First-principles data

Task: estimate the r2SCAN on r2SCAN+rVV10 geometries result for an N atom (in C6H19AlN3; bonded to 2 C and Al) of reacted Al(NMe2)3 (turned into C6H19AlN3 (with H from the slab, on O)) on low-cristobalite SiO2 (101) facet terminated by single silanols at 4.9/nm² (surface coverage 0.61 nm⁻²) (remark: other products may be lower).
Answer: Bader charge of N (ground state) -1.51 e, Bader charge of N (with the core hole, counting its charge) -1.29 e and adsorbate's gain of Bader electrons with the core hole (which overstates the charge transfer) 0.07

Task: estimate the r2SCAN on r2SCAN+rVV10 geometries result for a surface N atom (bonded to 3 H and Si; donating an H bond to N, donating an H bond to Se; level with the adsorbate-free surface's top heavy atom) beside reacted H2Se (split into HSe (with no bond to the surface) and H (on N)) on β-Si3N4(0001) with 6.0 NH2 and 6.0 NH per nm² (coverage 0.67 per nm²) (remark: other products may be lower).
Answer: Bader charge of N (ground state) -1.53 e and Bader charge of N (with the core hole, counting its charge) -1.42 e

Q: What does r2SCAN on r2SCAN+rVV10 geometries give for an N atom (bonded to 2 C and Hf, and to Ru of the surface; one of 2 alike) of intact adsorbed Hf(NMe2)4 on Ru(0001), with a quarter layer of O in hcp hollows (2×2) (coverage 0.99 per nm²)?
A: The Bader charge of N (ground state) is -1.17 e, the Bader charge of N (with the core hole, counting its charge) is -1.16 e, the adsorbate's gain of Bader electrons with the core hole (which overstates the charge transfer) is 0.58 and the range of the initial-state N 1s shifts over the like atoms (highest less lowest) is 0.07 eV.

Q: What does r2SCAN on r2SCAN+rVV10 geometries give for a surface N atom (bonded to H and 3 Al; 0.1 Å above the adsorbate-free surface's top heavy atom) beside reacted acetylacetone (enol) (split into C5H7O2 (on Al and N) and H (on N)) on bare AlN(10-10) surface (surface coverage 1.08 nm⁻²) (remark: other products may be lower)?
A: The Bader charge of N (ground state) is -2.04 e and the Bader charge of N (with the core hole, counting its charge) is -1.60 e.

Task: estimate the r2SCAN on r2SCAN+rVV10 geometries result for an N atom (in N2, which has no bond to the surface; bonded to N; one of 2 alike) of reacted N2O (split into N2 (with no bond to the surface) and O (on Si)) on 2×1-reconstructed Si(100) slab with both atoms of every dimer singly Cl-terminated (surface coverage 0.85 nm⁻²) (remark: other products may be lower; less sure, as electrons probably drifted into a level that the hole pulls down; a charge-transfer final state, so the main line may lie higher).
Answer: Bader charge of N (with the core hole, counting its charge) -0.57 e and adsorbate's gain of Bader electrons with the core hole (which overstates the charge transfer) 0.54

Task: estimate the r2SCAN result for an interstitial hydrogen atom next to silicon-site aluminum (H_{i}–Al_{Si}) in orthorhombic Si2N2O in #36 (q = 0).
Answer: Bader charge of N (one atom 1.1 Å from the defect's centre) -2.04 e, Bader charge of O (one atom 1.9 Å from the defect's centre) -1.63 e, Bader charge of N (one atom 2.3 Å from the defect's centre) -2.31 e, Bader charge of Si (one atom 2.4 Å from the defect's centre) 3.12 e, Bader charge of Si (one atom 2.5 Å from the defect's centre) 3.12 e and Bader charge of N (one atom 2.7 Å from the defect's centre) -2.31 e

Q: What does r2SCAN give for carbon-site nitrogen next to silicon-site arsenic (N_{C}–As_{Si}) in 4H-SiC (4H polytype, charge 0, on the Si site with 4 C at 1.88 to 1.89 Å and the C site with 4 Si at 1.88 to 1.90 Å, atom: N with 3 Si at 1.73 to 1.77 Å, part of the defect)?
A: The Bader charge of N (ground state) is -2.27 e.

Task: estimate the r2SCAN on r2SCAN+rVV10 geometries result for an N atom (bonded to 2 H, and to Ti of the surface) of intact adsorbed NH2 on bare TiN(100) surface (surface coverage 0.86 nm⁻²).
Answer: Bader charge of N (ground state) -1.33 e

Q: What does r2SCAN give for N in an interstitial site at the coherent twin boundary with (112) twin plane in cubic Mo in #229?
A: The Bader charge of N (on the lowest site in the fault) is -1.55 e, the distance from N to its nearest atom (on the lowest site in the fault) is 2.017 Å, the Bader charge of N (far from the fault) is -1.55 e, the distance from N to its nearest atom (far from the fault) is 1.946 Å and the relaxation volume (far from the fault) is 7.6 Å³.

Q: What does r2SCAN on r2SCAN+rVV10 geometries give for a surface N atom (bonded to 2 H and Hf, and to C of the adsorbate; 1.2 Å above the adsorbate-free surface's top heavy atom) beside intact adsorbed acetic acid on aminated m-HfO2(001) (3.8 μ-NH2 nm⁻², 3.8 μ-OH nm⁻²) (surface coverage 0.95 nm⁻²) (remark: the surface is metastable, as it has a lower form; at best metastable, as a reacted form is lower; a bond of the surface opens)?
A: The Bader charge of N (ground state) is -1.19 e and the Bader charge of N (with the core hole, counting its charge) is -1.24 e.

Task: estimate the r2SCAN result for migration of the nitrogen interstitial in cubic Cu in #225 (highest-energy TS for 3D migration, N neighbors: 4 Cu).
Answer: Bader charge of N -1.01 e and Bader volume of N 8.9 Å³

Q: What does r2SCAN give for an interstitial fluorine atom (F_{i}) in wurtzite GaN in #186 (charge -1, atom: N with 4 Ga at 1.91 to 2.00 Å and 1 F at 2.43 Å, 2.4 Å from the defect)?
A: The Bader charge of N (ground state) is -1.62 e and the change in the Bader charge of N (from the perfect crystal) is -0.01 e.

Q: What does r2SCAN on r2SCAN+rVV10 geometries give for an N atom (bonded to 2 C and Hf, and to W of the surface; one of 3 alike) of intact adsorbed HfCp(NMe2)3 on pristine tungsten (110) substrate (surface coverage 0.88 nm⁻²)?
A: The Bader charge of N (ground state) is -1.29 e, the Bader charge of N (with the core hole, counting its charge) is -1.23 e, the adsorbate's gain of Bader electrons with the core hole (which overstates the charge transfer) is 0.62 and the range of the initial-state N 1s shifts over the like atoms (highest less lowest) is 0.20 eV.